Calculated properties

Q: What does mBEEF give for La3TlIn in Imm2?
A: The density of states within about 0.4 eV of the Fermi energy is 0.899 states/eV per atom.

Task: estimate the DFT (PBEsol) result for AgPdGa in P-6m2 (remark: without LO-TO splitting).
Answer: highest phonon wavenumber at q = 0 (without LO–TO splitting) 220 cm-1

Task: estimate the r2SCAN meta-GGA result for Sr2Ni3 in P-3m1.
Answer: density of states within about 0.2 eV of the Fermi energy 0.819 states/eV per atom

Task: estimate the DFT-LDA result for Ta2NbTi3C3 in P3m1.
Answer: V/N 13 A^3/atom

Task: estimate the DFT-LDA result for RbAs in Cmcm.
Answer: density of states within about 0.2 eV of the Fermi energy 0.366 states/eV per atom

Task: estimate the DFT (PBEsol) result for KLuSe2 in P-3m1 (+2% (10-10) biaxial strain, out-of-plane dimension fixed).
Answer: lowest Γ-point phonon frequency excluding acoustic modes (imaginary reported as negative) 70.06 cm-1, direction-averaged optical dielectric constant 5.628 and isotropically averaged refractive index n(λ → ∞) 2.372

Q: What does DFT (PBEsol) give for Sr4SbPBr2 in I-4m2?
A: The calculated band-gap energy is 1.0 eV.

Task: estimate the DFT (PBEsol) result for BaGa2Si2 in P-3m1.
Answer: ρλ along the c-axis 48.01 10⁻¹⁶ Ω m²

Task: estimate the PET-OMAD-S (machine-learned potential) result for 4H-SiC (2.5 GPa).
Answer: incompressibility 223 GPa
Experiment gives SiC (4H, P63mc) at ambient pressure a bulk modulus of 220 GPa (300 K).

Task: estimate the OFR2 result for TiAl in P4/mmm.
Answer: density of states within about 0.2 eV of the Fermi energy 0.860 states/eV per atom

Task: estimate the PET-MAD-S 1.6 (machine-learned potential) result for Hf4AsGaN2 in P-6m2.
Answer: lowest Γ-point phonon frequency excluding acoustic modes (imaginary reported as negative) 69.66 cm-1

Task: estimate the r2SCAN meta-GGA result for AgCdInSe3 in Cm.
Answer: V/N 28 A^3/atom

Q: What does HSE06 hybrid DFT give for La2AgGa3 in P3m1 (1.5 GPa)?
A: The lowest Γ-point phonon frequency excluding acoustic modes (imaginary reported as negative) is 88.40 cm-1.

Task: estimate the DFT (PBEsol) result for BaCdIn3 in I-4m2 (-1% uniaxial strain along [100]).
Answer: density of states within about 0.2 eV of the Fermi energy 0.314 states/eV per atom, total energy per atom referenced to zero strain 0.369 meV atom⁻¹ and σ (uniaxial, tension positive) -0.543 GPa

Q: What does r2SCAN meta-GGA give for BeZn3Se4 in I-42m?
A: The density is 5.098 g cm⁻³, the mean NN distance is 2.328 Å, the lattice constant a is 5.542 Å, the lattice parameter c is 11.05 Å and the mean Se-site bond distance (CN = 4) is 2.400 Å.

Task: estimate the HSE06 hybrid DFT result for AuAsS in Pnma (on the lattice of CuAsS).
Answer: density of states within about 0.4 eV of the Fermi energy 0.090 states/eV per atom